Calculated properties

At the transition-state theory on HSE06-D3(BJ)//r2SCAN+rVV10 level, the reaction C6H15OSi* + H* → C6H16OSi at a full inhibitor layer of butyl(dimethylamino)dimethylsilane (bound by SiMe2(nBu)(NMe2) + H* → SiC6H15* + C2H7N; 2.5 per nm²) on non-crystalline HfO₂ with 6.7 surface OH groups per square nanometer (1.19 nm² supercell) (remark: r2SCAN+rVV10 missed its lab check on layers' densities and losses; crowded by its periodic images; one patch of a glass that a learned potential made) shows a forward Arrhenius activation energy at 250 °C of 0.39 eV, a lg(k_forward/s⁻¹) at 250 °C of 9.5 and a log10 of the rate constant of the reverse reaction in s⁻¹ at 250 °C of 12.0. At the transition-state theory on rev-vdW-DF2//r2SCAN+rVV10 level, the reaction C2H5O* + H* → EtOH at a full inhibitor layer of ethanol (bound by EtOH + OH* → C2H5O* + H2O; 5.4 per nm²) on amorphous Al2O3 with 7.2 OH per nm² (1.11 nm² cell) (remark: r2SCAN+rVV10 missed its lab check on layers' densities and losses; one patch of a glass that a learned potential made; the slab has a lower form) shows a forward Arrhenius activation energy at 250 °C of 0.16 eV, a lg(k_forward/s⁻¹) at 250 °C of 11.3, a log10 of the rate constant of the reverse reaction in s⁻¹ at 250 °C of 11.6, an Arrhenius-form activation energy for release of the gaseous product from the surface at 250 °C of 0.60 eV and a log10[k_des(product) (s⁻¹)] at 250 °C of 11.1. According to transition-state theory on rev-vdW-DF2//r2SCAN+rVV10, the reaction C5H13O2Si* → C3H7* + C2H6O2Si* at a full inhibitor layer of trimethoxy(propyl)silane (bound by Si(nPr)(OMe)3 → SiC5H13O2* + CH2O* + ½ H2; 2.0 per nm²) on bare W(110) surface (1.48 nm² supercell) (remark: r2SCAN+rVV10 missed its lab check on layers' densities and losses; an unconfirmed saddle; with estimated vibrations) has a forward Arrhenius activation energy at 250 °C of 1.34 eV, a lg(k_forward/s⁻¹) at 250 °C of 0.6 and a log10 of the forward rate per site in s⁻¹ at 250 °C, ignoring the reverse reaction of 0.6. At the transition-state theory on r2SCAN+rVV10 level, the reaction C6H11O* + H* → C6H12O at a full inhibitor layer of 3-hexyne (bound by hexyne + H* → C6H11*; 2.7 per nm²) on amorphous MoO₃ surface bearing 4.1 OH groups per square nanometer, a model of the native oxide on Mo metal (1.46 nm² supercell) (remark: this method missed its lab check on layers' densities and losses; one patch of a glass that a learned potential made; the reference surface relaxed to a lower form) shows a forward Arrhenius activation energy at 250 °C of 1.20 eV, a log10(A/s⁻¹) for the forward reaction at 250 °C of 12.9, a lg(k_forward/s⁻¹) at 250 °C of 1.3, a log10 of the rate constant of the reverse reaction in s⁻¹ at 250 °C of 9.6, an Arrhenius-form activation energy for release of the gaseous product from the surface at 250 °C of 1.75 eV and a log10 of the prefactor of desorption of the gaseous product in s⁻¹ at 250 °C of 18.9. According to transition-state theory on ωB97M-V//r2SCAN+rVV10, the reaction C2H3O2* + H* → AcOH at a full inhibitor layer of acetic acid (bound by AcOH + NH2* → C2H3O2* + NH3; 4.3 per nm²) on amorphous Si3N4 with 4.3 NH2 and 4.3 NH per nm² (1.16 nm² cell) (remark: r2SCAN+rVV10 missed its lab check on layers' densities and losses; a higher saddle may lie on the way; its edge-sharing tetrahedra may be unusually reactive; one patch of a glass that a learned potential made; the saddle may be that of another motion; the slab has a lower form) has a forward Arrhenius activation energy at 250 °C of 2.20 eV, a lg(k_forward/s⁻¹) at 250 °C of -8.7 and a log10 of the rate constant of the reverse reaction in s⁻¹ at 250 °C of 11.1. At the transition-state theory on r2SCAN+rVV10 level, the reaction C4H9S* + H* → BuSH at a full inhibitor layer of butanethiol (bound by BuSH + OH* → C4H9S* + H2O; 5.2 per nm²) on non-crystalline InGaZnO₄ with 6.9 surface OH groups per square nanometer (1.16 nm² supercell) (remark: this method missed its lab check on layers' densities and losses; one patch of a glass that a learned potential made; the slab has a lower form) shows a forward Arrhenius activation energy at 250 °C of 1.12 eV, a log10(A/s⁻¹) for the forward reaction at 250 °C of 12.9, a lg(k_forward/s⁻¹) at 250 °C of 2.1, a log10 of the rate constant of the reverse reaction in s⁻¹ at 250 °C of 12.0, an Arrhenius-form activation energy for release of the gaseous product from the surface at 250 °C of 0.84 eV and a log10 of the prefactor of desorption of the gaseous product in s⁻¹ at 250 °C of 17.9. According to transition-state theory on optB88-vdW//r2SCAN+rVV10, the reaction C3H9OSi* + H* → C3H10OSi at a full inhibitor layer of (dimethylamino)trimethylsilane (bound by SiMe3(NMe2) + H* → SiC3H9* + C2H7N; 2.5 per nm²) on amorphous Si₂N₂O surface terminated with 1.7 NH₂, 3.4 OH and 3.4 NH groups per nm² (1.18 nm² supercell) (remark: r2SCAN+rVV10 missed its lab check on layers' densities and losses; an upper limit; from a constrained structure, not a true saddle; its edge-sharing tetrahedra may be unusually reactive; one patch of a glass that a learned potential made; the slab has a lower form; with estimated vibrations) has a forward Arrhenius activation energy at 250 °C of 3.52 eV and a lg(k_forward/s⁻¹) at 250 °C of -20.4. At the transition-state theory on HSE06-D3(BJ)//r2SCAN+rVV10 level, the reaction C5H15N2Si* + H* → CH4 + C4H12N2Si* at a full inhibitor layer of tris(dimethylamino)(methyl)silane (bound by SiMe(NMe2)3 + H* → SiC5H15N2* + C2H7N; 1.4 per nm²) on non-crystalline SiO₂ with 4.1 surface OH groups per square nanometer (1.45 nm² supercell) (remark: r2SCAN+rVV10 missed its lab check on layers' densities and losses; one patch of a glass that a learned potential made; the saddle may be that of another motion; the slab has a lower form) shows a forward Arrhenius activation energy at 250 °C of 2.91 eV, a lg(k_forward/s⁻¹) at 250 °C of -14.0 and a log10 of the rate constant of the reverse reaction in s⁻¹ at 250 °C of -19.1. At the transition-state theory on r2SCAN+rVV10 level, the reaction C5H7O2* + H* → Hacac at a full inhibitor layer of acetylacetone (enol) (bound by Hacac + OH* → C5H7O2* + H2O; 2.8 per nm²) on Cu₂O(100) surface bearing 5.6 bridging OH groups per nm², representing the native oxide of copper (1.43 nm² supercell) (remark: this method missed its lab check on layers' densities and losses; the saddle may be that of another motion) shows a forward Arrhenius activation energy at 250 °C of 1.86 eV, a log10(A/s⁻¹) for the forward reaction at 250 °C of 13.1, a lg(k_forward/s⁻¹) at 250 °C of -4.8 and a log10 of the rate constant of the reverse reaction in s⁻¹ at 250 °C of 11.8. At the transition-state theory on rev-vdW-DF2//r2SCAN+rVV10 level, the reaction C2H3O2* → CH3* + CO2 at a full inhibitor layer of acetic acid (bound by AcOH → C2H3O2* + ½ H2; 7.6 per nm²) on bare Ru(0001) surface (1.57 nm² supercell) (remark: r2SCAN+rVV10 missed its lab check on layers' densities and losses; other bonds change too; with estimated vibrations) shows a forward Arrhenius activation energy at 250 °C of 2.99 eV, a lg(k_forward/s⁻¹) at 250 °C of -15.8 and a log10 of the rate constant of the reverse reaction in s⁻¹ at 250 °C of 11.9. At the transition-state theory on r2SCAN+rVV10 level, the reaction C5H7O2* + H* → Hacac at a full inhibitor layer of acetylacetone (enol) (bound by Hacac + OH* → C5H7O2* + H2O; 3.1 per nm²) on non-crystalline Ta₂O₅ with 4.7 surface OH groups per square nanometer (1.27 nm² supercell) (remark: this method missed its lab check on layers' densities and losses; a higher saddle may lie on the way; one patch of a glass that a learned potential made; other bonds change too; the slab has a lower form) shows a forward Arrhenius activation energy at 250 °C of 1.11 eV, a log10(A/s⁻¹) for the forward reaction at 250 °C of 13.4 and a lg(k_forward/s⁻¹) at 250 °C of 2.7. According to transition-state theory on ωB97M-V//r2SCAN+rVV10, the reaction C6H11O* + H* → C6H12O at a full inhibitor layer of 3-hexyne (bound by hexyne + H* → C6H11*; 2.7 per nm²) on non-crystalline TiO₂ with 4.1 surface OH groups per square nanometer (1.46 nm² supercell) (remark: r2SCAN+rVV10 missed its lab check on layers' densities and losses; one patch of a glass that a learned potential made) has a forward Arrhenius activation energy at 250 °C of 0.77 eV, a lg(k_forward/s⁻¹) at 250 °C of 5.7, a log10 of the rate constant of the reverse reaction in s⁻¹ at 250 °C of 11.7, an Arrhenius-form activation energy for release of the gaseous product from the surface at 250 °C of 1.48 eV and a log10[k_des(product) (s⁻¹)] at 250 °C of 4.5.